Calculated properties

According to mBJ, MgIn₂Se₂Te₂ in C2, No. 5 has a CBM effective mass of 0.25 m0.